* tetragonal Ag5SmSb2 [P4/nmm, tetragonal]: r²SCAN formation energy from the elements -0.36 eV per atom
* Cs2FeNiH6 [Fm-3m]: r2SCAN+rVV10 formation energy from the elements 0.14 eV per atom
* monoclinic MnCa2SbO6 [P2_1/c, monoclinic]: r²SCAN formation energy from the elements -2.49 eV per atom
* TlDySe2 [R-3m]: r2SCAN+rVV10 formation energy from the elements -1.60 eV per atom